Calculated properties

At the harmonic transition-state theory on optB88-vdW//rev-vdW-DF2 level, the reaction Ru(chd)(CO)* → Ru(chd)* + CO* on Ru(0001) (chd: 1,3-cyclohexadiene) (remark: the same calculation in rev-vdW-DF2 missed its lab check on barriers; an adsorbate's ring lies on the surface, and has nearly left its metal) shows a log₁₀ of the forward rate constant k_f (s⁻¹) at 200 °C of 10.0, a log₁₀ of the forward rate constant k_f (s⁻¹) at 300 °C of 10.7 and a log₁₀ of the forward rate constant k_f (s⁻¹) at 400 °C of 11.3.
At the harmonic transition-state theory on r2SCAN+rVV10//rev-vdW-DF2 level, NHN* → N₂* + H* on Rh(100) (remark: the same calculation in rev-vdW-DF2 missed its lab check on barriers) shows a log₁₀ of the forward rate constant k_f (s⁻¹) at 200 °C of 6.0, a log₁₀ of the forward rate constant k_f (s⁻¹) at 300 °C of 7.3, a log₁₀ of the forward rate constant k_f (s⁻¹) at 400 °C of 8.3 and a base-10 logarithm of the per-site reverse rate constant in s⁻¹ at 300 °C and unit coverages of 2.1.
At the harmonic transition-state theory on rev-vdW-DF2 level, SiH(CH₃)₃* dissociation into SiH(CH₃)₂* and CH₃* on O-precovered Mo(110) (10.7 O/nm²) (1.12 nm² cell) (remark: this method missed its lab check on clean surfaces' barriers; the layer has a lower arrangement that the search missed; a lower path, on which other bonds change too, may exist; may be too fast, as any rise to the separated fragments isn't counted; further bonds break past the saddle) shows a log₁₀ of the forward rate constant k_f (s⁻¹) at 200 °C of -6.9, a log₁₀ of the forward rate constant k_f (s⁻¹) at 300 °C of -3.6, a log₁₀ of the forward rate constant k_f (s⁻¹) at 400 °C of -1.4 and a log10(s_r) at 300 °C, with s_r the reactive sticking coefficient without blocking by the layer of -10.1.
According to harmonic transition-state theory on r2SCAN+rVV10//rev-vdW-DF2, the reaction Ru(cyclo[C(CH2CH2)CHCHCHCH])* → Ru* + cyclo[C(CH2CH2)CHCHCHCH]* on Al/Ru-terminated RuAl(110) (remark: the same calculation in rev-vdW-DF2 missed its lab check on barriers; the saddle has no imaginary mode on a rigid slab; a much lower path may exist; DFT didn't follow the whole path; the slab's lower magnetic state isn't used) has a log₁₀ of the forward rate constant k_f (s⁻¹) at 200 °C of -4.8, a log₁₀ of the forward rate constant k_f (s⁻¹) at 300 °C of -1.6, a log₁₀ of the forward rate constant k_f (s⁻¹) at 400 °C of 0.6 and a base-10 logarithm of the per-site reverse rate constant in s⁻¹ at 300 °C and unit coverages of 4.9.
According to harmonic transition-state theory on optB88-vdW//rev-vdW-DF2, the reaction IrF6* → IrF5* + F* on Ir(211) precovered with 6.4 CH3 per nm² (1.09 nm² cell) (remark: the same calculation in rev-vdW-DF2 missed its lab check on clean surfaces' barriers; may be too fast, as any rise to the separated fragments isn't counted) has a log₁₀ of the forward rate constant k_f (s⁻¹) at 200 °C of 9.1, a log₁₀ of the forward rate constant k_f (s⁻¹) at 300 °C of 9.7, a log₁₀ of the forward rate constant k_f (s⁻¹) at 400 °C of 10.2 and a log10(s_r) at 300 °C, with s_r the reactive sticking coefficient without blocking by the layer of 0.0.
At the harmonic transition-state theory on optB88-vdW//rev-vdW-DF2 level, the reaction Si2Cl6* → 2 SiCl3* on Si-terminated CoSi2(111) precovered with 1.8 PF3 per nm² (1.12 nm² cell) (remark: the same calculation in rev-vdW-DF2 missed its lab check on clean surfaces' barriers; a lower path, on which other bonds change too, may exist; only an estimate, as no saddle converged; may be too fast, as any rise to the separated fragments isn't counted) shows a log₁₀ of the forward rate constant k_f (s⁻¹) at 200 °C of -9.9, a log₁₀ of the forward rate constant k_f (s⁻¹) at 300 °C of -6.0, a log₁₀ of the forward rate constant k_f (s⁻¹) at 400 °C of -3.3 and a log10(s_r) at 300 °C, with s_r the reactive sticking coefficient without blocking by the layer of -16.1.
At the harmonic transition-state theory on r2SCAN+rVV10//rev-vdW-DF2 level, SiH₃N(CH₃)₂_ad → N(CH₃)₂_ad + SiH₃_ad on Ni-precovered NiSi₂(111) (Si-term., 15.6 Ni_ad/nm²) (1.15 nm² cell) (remark: the same calculation in rev-vdW-DF2 missed its lab check on clean surfaces' barriers; may be too fast, as any rise to the separated fragments isn't counted) shows a log₁₀ of the forward rate constant k_f (s⁻¹) at 200 °C of 0.8, a log₁₀ of the forward rate constant k_f (s⁻¹) at 300 °C of 3.0, a log₁₀ of the forward rate constant k_f (s⁻¹) at 400 °C of 4.5 and a log10 of the reaction probability per gas-surface collision at 300 °C of 0.0.
At the harmonic transition-state theory on r2SCAN+rVV10//rev-vdW-DF2 level, the reaction SiH2Cl2* → SiHCl2* + H* on Si-terminated C54-TiSi2(111) precovered with 3.9 (Cp) per nm² (1.82 nm² cell) (remark: the same calculation in rev-vdW-DF2 missed its lab check on clean surfaces' barriers; the layer has a lower arrangement that the search missed; the barrier may be too high, as the path starts above the reactants' lowest state; the surface itself rearranges; the layer rearranges into a higher form than its reference, and a lower one may exist; the saddle is mainly another motion than the bond's breaking) shows a log₁₀ of the forward rate constant k_f (s⁻¹) at 200 °C of -0.2, a log₁₀ of the forward rate constant k_f (s⁻¹) at 300 °C of 1.8, a log₁₀ of the forward rate constant k_f (s⁻¹) at 400 °C of 3.1 and a log10(s_r) at 300 °C, with s_r the reactive sticking coefficient without blocking by the layer of -11.2.
At the harmonic transition-state theory on r2SCAN+rVV10//rev-vdW-DF2 level, the reaction Cu(hfac)(vtms)* → Cu(hfac)* + vtms* on Al-terminated θ-CuAl2(001) precovered with 1.6 hfac per nm² (1.83 nm² cell, hfac: hexafluoroacetylacetonate, vtms: vinyltrimethylsilane, SiC5H12) (remark: the same calculation in rev-vdW-DF2 missed its lab check on clean surfaces' barriers; the surface itself rearranges; the layer rearranges into a higher form than its reference, and a lower one may exist; may be too fast, as any rise to the separated fragments isn't counted; further bonds break past the saddle) shows a log₁₀ of the forward rate constant k_f (s⁻¹) at 200 °C of 1.6, a log₁₀ of the forward rate constant k_f (s⁻¹) at 300 °C of 3.8, a log₁₀ of the forward rate constant k_f (s⁻¹) at 400 °C of 5.3 and a log10(s_r) at 300 °C, with s_r the reactive sticking coefficient without blocking by the layer of 0.0.
At the harmonic transition-state theory on optB88-vdW//rev-vdW-DF2 level, I atom transfer from adsorbed SiBrI₃ to the Si-terminated Mo₅Si₃(110) surface, leaving SiBrI₂* (remark: the same calculation in rev-vdW-DF2 missed its lab check on barriers; the barrier may be too low, as DFT didn't follow the whole path) shows a log₁₀ of the forward rate constant k_f (s⁻¹) at 200 °C of 9.7, a log₁₀ of the forward rate constant k_f (s⁻¹) at 300 °C of 10.3, a log₁₀ of the forward rate constant k_f (s⁻¹) at 400 °C of 10.6, a base-10 logarithm of the per-site reverse rate constant in s⁻¹ at 300 °C and unit coverages of 5.3 and a log10 of the reaction probability per gas-surface collision at 300 °C of 0.0.
At the harmonic transition-state theory on rev-vdW-DF2 level, the reaction Al(CH3)* + H* → Al* + CH4* on Al-terminated D023-ZrAl3(110) (remark: this method missed its lab check on barriers) shows a log10 of the forward reaction rate per site in s⁻¹ at unit coverages and 200 °C of -7.0, a log10 of the forward reaction rate per site in s⁻¹ at unit coverages and 300 °C of -3.5, a log10 of the forward reaction rate per site in s⁻¹ at unit coverages and 400 °C of -1.0 and a base-10 logarithm of the per-site reverse rate constant in s⁻¹ at 300 °C and unit coverages of -4.5.
At the harmonic transition-state theory on RPBE//rev-vdW-DF2 level, the reaction NiCp2* → Ni(Cp)* + (Cp)* on Ni/Si-terminated NiSi(111) precovered with 5.2 Cl per nm² (1.54 nm² cell) (remark: the layer rearranges into a higher form than its reference, and a lower one may exist; the search may have missed a lower arrangement of the layer; DFT didn't follow the whole path; may be too fast, as any rise to the separated fragments isn't counted; the reactant is unbound in this method, so this means little) shows a log₁₀ of the forward rate constant k_f (s⁻¹) at 200 °C of -12.2, a log₁₀ of the forward rate constant k_f (s⁻¹) at 300 °C of -7.9 and a log₁₀ of the forward rate constant k_f (s⁻¹) at 400 °C of -4.9.
According to harmonic transition-state theory on r2SCAN+rVV10//rev-vdW-DF2, the reaction of adsorbed NiCl₂ with adsorbed Al to form adsorbed AlCl and adsorbed NiCl on the Al-terminated (100) facet of NiAl (remark: the same calculation in rev-vdW-DF2 missed its lab check on barriers; the saddle is only one stage's, and another may be higher; DFT didn't follow the whole path) has a log10 of the forward reaction rate per site in s⁻¹ at unit coverages and 200 °C of 5.0, a log10 of the forward reaction rate per site in s⁻¹ at unit coverages and 300 °C of 6.4, a log10 of the forward reaction rate per site in s⁻¹ at unit coverages and 400 °C of 7.4 and a base-10 logarithm of the per-site reverse rate constant in s⁻¹ at 300 °C and unit coverages of 8.3.
At the harmonic transition-state theory on RPBE//rev-vdW-DF2 level, the reaction CH3NCCH2* → CH3N* + CH2C* on Al-terminated Ni2Al3(10-11) (remark: the barrier may be far too high, as the path may not begin at the reactant's lowest pose) shows a log₁₀ of the forward rate constant k_f (s⁻¹) at 200 °C of -4.3, a log₁₀ of the forward rate constant k_f (s⁻¹) at 300 °C of -1.2, a log₁₀ of the forward rate constant k_f (s⁻¹) at 400 °C of 0.9, a base-10 logarithm of the per-site reverse rate constant in s⁻¹ at 300 °C and unit coverages of -5.7 and a log10 of the reaction probability per gas-surface collision at 300 °C of -0.5.
According to harmonic transition-state theory on RPBE//rev-vdW-DF2, the reaction SiN(CH3)2* → N(CH3)2* + Si* on Ru/Si-terminated CsCl-type RuSi(110) precovered with 6.2 C per nm² (0.97 nm² cell) (remark: the surface itself rearranges; the layer rearranges into a higher form than its reference, and a lower one may exist; an adsorbed state may be short-lived; the saddle has no imaginary mode on a rigid slab; may include a further rebuilding of the surface; the barrier may be too low, as DFT didn't follow the whole path; the saddle is mainly another motion than the bond's breaking) has a log₁₀ of the forward rate constant k_f (s⁻¹) at 200 °C of 5.0, a log₁₀ of the forward rate constant k_f (s⁻¹) at 300 °C of 6.3 and a log₁₀ of the forward rate constant k_f (s⁻¹) at 400 °C of 7.2.
At the harmonic transition-state theory on RPBE//rev-vdW-DF2 level, the reaction CH3CCH* → CH3CC* + H* on W(110) shows a log₁₀ of the forward rate constant k_f (s⁻¹) at 200 °C of 2.6, a log₁₀ of the forward rate constant k_f (s⁻¹) at 300 °C of 4.5, a log₁₀ of the forward rate constant k_f (s⁻¹) at 400 °C of 5.9, a base-10 logarithm of the per-site reverse rate constant in s⁻¹ at 300 °C and unit coverages of 3.4 and a log10 of the reaction probability per gas-surface collision at 300 °C of 0.0.
According to harmonic transition-state theory on r2SCAN+rVV10//rev-vdW-DF2, SiClF* → SiF* + Cl* on the Mo/Si-terminated (110) surface of tetragonal MoSi₂ (remark: the same calculation in rev-vdW-DF2 missed its lab check on barriers) has a log₁₀ of the forward rate constant k_f (s⁻¹) at 200 °C of 10.8, a log₁₀ of the forward rate constant k_f (s⁻¹) at 300 °C of 11.2, a log₁₀ of the forward rate constant k_f (s⁻¹) at 400 °C of 11.5 and a base-10 logarithm of the per-site reverse rate constant in s⁻¹ at 300 °C and unit coverages of 9.4.
According to harmonic transition-state theory on RPBE//rev-vdW-DF2, MoCl₅* → MoCl₄* + Cl* on H-precovered, Si-terminated Mo₃Si(110) (14.8 H/nm²) (1.35 nm² cell) (remark: the layer rearranges into a higher form than its reference, and a lower one may exist; a lower path, on which other bonds change too, may exist; may be too fast, as any rise to the separated fragments isn't counted) has a log₁₀ of the forward rate constant k_f (s⁻¹) at 200 °C of 9.7, a log₁₀ of the forward rate constant k_f (s⁻¹) at 300 °C of 10.2 and a log₁₀ of the forward rate constant k_f (s⁻¹) at 400 °C of 10.6.
According to harmonic transition-state theory on RPBE//rev-vdW-DF2, the reaction Hf(MeCp)2* + H* → Hf(MeCp)* + MeCpH* on Si-terminated HfSi(210) (axes b < c < a) (MeCpH: 1-methylcyclopentadiene) (remark: a lower minimum lies just before the saddle; only an estimate, as no saddle converged) has a log10 of the forward reaction rate per site in s⁻¹ at unit coverages and 200 °C of 9.5, a log10 of the forward reaction rate per site in s⁻¹ at unit coverages and 300 °C of 10.1 and a log10 of the forward reaction rate per site in s⁻¹ at unit coverages and 400 °C of 10.6.
At the harmonic transition-state theory on rev-vdW-DF2 level, the reaction ScI3* + Al* → ScI2* + AlI* on Al/Sc-terminated Al3Sc(111) precovered with 16.4 Al per nm² (1.16 nm² cell) (remark: this method missed its lab check on clean surfaces' barriers; the surface itself rearranges; the layer rearranges into a lower form than its reference; an adsorbed state may be short-lived; a lower minimum lies just before the saddle; may be too fast, as any rise to the separated fragments isn't counted) shows a log10 of the forward reaction rate per site in s⁻¹ at unit coverages and 200 °C of 8.2, a log10 of the forward reaction rate per site in s⁻¹ at unit coverages and 300 °C of 9.0 and a log10 of the forward reaction rate per site in s⁻¹ at unit coverages and 400 °C of 9.5.
According to harmonic transition-state theory on rev-vdW-DF2, the reaction H2* → 2 H* on Co/Si-terminated CoSi(100) precovered with 13.7 Si per nm² (1.17 nm² cell) (remark: this method missed its lab check on clean surfaces' barriers) has a log₁₀ of the forward rate constant k_f (s⁻¹) at 200 °C of 3.7, a log₁₀ of the forward rate constant k_f (s⁻¹) at 300 °C of 4.6, a log₁₀ of the forward rate constant k_f (s⁻¹) at 400 °C of 5.3, a base-10 logarithm of the per-site reverse rate constant in s⁻¹ at 300 °C and unit coverages of 0.4 and a log10 of the reaction probability per gas-surface collision at 300 °C of -6.6.
At the harmonic transition-state theory on optB88-vdW//rev-vdW-DF2 level, the reaction Hacac* → acac* + H* on Al/Cu-terminated η2-CuAl(001) (axes b < c < a) (Hacac: acetylacetone (enol), acac: acetylacetonate) (remark: the same calculation in rev-vdW-DF2 missed its lab check on barriers; the surface itself rearranges) shows a log₁₀ of the forward rate constant k_f (s⁻¹) at 200 °C of 6.8, a log₁₀ of the forward rate constant k_f (s⁻¹) at 300 °C of 8.0, a log₁₀ of the forward rate constant k_f (s⁻¹) at 400 °C of 8.8, a base-10 logarithm of the per-site reverse rate constant in s⁻¹ at 300 °C and unit coverages of 2.4 and a log10 of the reaction probability per gas-surface collision at 300 °C of 0.0.